Task: estimate the GGA-PBEsol result for SrFe2ZrO6 in Imm2 (+1% biaxial strain in the (001) plane).
Answer: net spin moment 0.60 μ_B/atom

Task: estimate the LDA (VWN) result for a nanosheet of MoZrTaTe6.
Answer: net spin moment 0.00 μ_B/atom

Q: What does GGA-PBEsol give for LiFeF3 in Cmc21?
A: The net spin moment is 0.00 μ_B/atom.

Task: estimate the GGA-PBEsol result for PtCoNi2B2 in Fmm2 (on the lattice of MnCoNi2B2).
Answer: net spin moment 0.12 μ_B/atom

Q: What does r2SCAN meta-GGA give for PdCo in R-3m (-2.25% biaxial strain in the (0001) plane, other dimensions held) (remark: not the ground state)?
A: The net spin moment is 0.00 μ_B/atom.
In the lab, unstrained PdCo (Fm-3m) shows a saturation moment per atom of 1.16 μB (extrapolated to 0 K and infinite field, magnetic induction).

Task: estimate the DFT-LDA result for KFeSe2 in C2/c.
Answer: net spin moment 0.00 μ_B/atom

Q: What does vdW-DF-cx give for MnAu2 in I4/mmm (+2.4% biaxial strain in the (001) plane, other dimensions held)?
A: The net spin moment is 1.36 μ_B/atom.
Experimentally, unstrained MnAu2 (tetragonal, I4/mmm) has a saturation moment per atom of 1.16 μB (in a saturating field, field-induced ferromagnetic state, extrapolated to infinite field and 0 K, magnetization).

Q: What does GGA-PBE give for CrF3 in R-3c (+3.6% biaxial strain in the (0001) plane)?
A: The net spin moment is 0.75 μ_B/atom.

Task: estimate the r2SCAN meta-GGA result for CrMn3P4O16 in Pm.
Answer: net spin moment 0.62 μ_B/atom

Q: What does r2SCAN meta-GGA give for MnCoPd3Ni3 in P-4m2 (-1% biaxial strain in the (001) plane)?
A: The net spin moment is 1.15 μ_B/atom.

Q: What does PBE+U give for Ca2FeGe2O7 in P-421m?
A: The net spin moment is 0.00 μ_B/atom.

Q: What does r2SCAN meta-GGA give for Li2CuW2O8 in P-1?
A: The net spin moment is 0.08 μ_B/atom.

Task: estimate the HSE03 result for WVS2Te2 in P3m1.
Answer: net spin moment 0.17 μ_B/atom

Q: What does GGA-PBEsol give for CoAl in Pm-3m (on the lattice of CoSi)?
A: The net spin moment is 0.00 μ_B/atom.

Q: What does r2SCAN+rVV10 give for SrMnSb2 in I-4m2 (at 8 GPa)?
A: The net spin moment is 0.00 μ_B/atom.

Task: estimate the r2SCAN meta-GGA result for Mn2NiZnAl4 in Pmmm.
Answer: net spin moment 0.70 μ_B/atom

Q: What does PBE+U give for Na8Cu3V2O10 in Cm?
A: The net spin moment is 0.30 μ_B/atom.

Task: estimate the GGA-PBE result for TiTaO4 in P-4m2 (on the lattice of ScTaO4).
Answer: net spin moment 0.15 μ_B/atom

Q: What does GGA-PBEsol give for L12 Fe3Ge?
A: The net spin moment is 1.57 μ_B/atom.
As measured, it has a saturation moment per atom of 1.65 μB (cubic).

Task: estimate the GGA-PBE result for tau-MnAl.
Answer: net spin moment 1.17 μ_B/atom

Task: estimate the GGA-PBE result for PtFe5 in P4/mmm.
Answer: net spin moment 2.28 μ_B/atom

Task: estimate the AM05 result for Mn6GaSn in P-6m2 (spins alternating (0001) planes).
Answer: net spin moment 0.06 μ_B/atom

Q: What does GGA-PBEsol give for DyPtBi in F-43m?
A: The net spin moment is 1.62 μ_B/atom.

Q: What does optB86b-vdW give for FePtPdNi in Pmmm?
A: The net spin moment is 1.15 μ_B/atom.